Compound & Case & Functional & Remark & Log10 of the Eyring rate per bond in s⁻¹ (80 °C, 1 mol/L of preassociated etchant) \\
\hline
Si(OSiH3)(OH)F-OSiH3 + HF2⁻ + NH4⁺ reaction (aqueous, Si-O cleavage, SiO2 cluster model) & microsolvated by 3 additional H2O, c(preassociated etchant) = 1 mol/L, associative path & ωB97M-V/C-PCM//B3LYP-D4 & this method missed its lab check; the change with temperature is unreliable & 4.9 \\